According to DFT-PBEsol, the (001) surface of monoclinic Cu3 Ni2 [C2/m] (5.3 Å thin film) has a magnetization M of 0.14 μ_B/atom.
At the DFT-PBEsol level, the (10-11) surface of rhombohedral ferric oxide [R-3c] (5.8 Å thin film) shows a magnetization M of 0.79 μ_B/atom.
Measurements on CrBr3 (R-3) find a saturation moment per atom of 0.75 μB. At the LAK level, rhombohedral chromium tribromide shows a magnetization M of 0.75 μ_B/atom.
At the MS2 level, a (001) slab of iron (approximately 13 Å thick) shows a magnetization M of 2.39 μ_B/atom.
According to RPBE, a (001) slab of Cu1 Ni3 Pt2 (approximately 12 Å in thickness, {101}-oriented in the parent tetragonal frame, cobalt in place of the outermost nickel) has a magnetization M of 0.56 μ_B/atom.
At the rev-vdW-DF2 level, a 2D sheet of CdI2-type iron(II) bromide [P-3m1] (2L) shows a magnetization M of 1.33 μ_B/atom.
According to rSCAN, tetragonal As1 Fe4 Pb1 [P4mm] has a magnetization M of 1.76 μ_B/atom.
According to DFT-HSE06, the (11-20) surface of NiAs-type chromium monotelluride (8.1 Å thin film) has a magnetization M of 2.00 μ_B/atom.
At the rev-vdW-DF2 level, monoclinic Cu1 Fe1 I4 [P2/m] shows a magnetization M of 0.75 μ_B/atom.
According to DFT-PBE, a (10-10) film of CrFe2 (about 10 Å thick ({211} on the underlying cubic axes), with Ru for the outermost Fe) (remark: doubtful) has a magnetization M of 0.66 μ_B/atom.
According to DFT-PBEsol, orthorhombic dicobalt silicide has a magnetization M of 0.15 μ_B/atom.
According to DFT-PBEsol, orthorhombic Cu2 O8 S1 Se1 [Amm2] has a magnetization M of 0.17 μ_B/atom.
At the AM05 level, monoclinic As4 Au4 Co4 La1 Y1 [Pm] shows a magnetization M of 0.08 μ_B/atom.
At the PBE+rVV10L level, the (11-20) surface of CoCu [R-3m] (7.5 Å film) shows a magnetization M of 0.85 μ_B/atom.
At the DFT-PBEsol level, a (110) slab of Mn2 Ni1 Pd1 (about 8 Å thick, orientation given in the ordered crystal's axes, with chromium in place of the outermost manganese) shows a magnetization M of 2.02 μ_B/atom.
At the DFT-PBE level, monoclinic Co1 Fe2 Ni3 Pt2 [C2/m] shows a magnetization M of 1.27 μ_B/atom.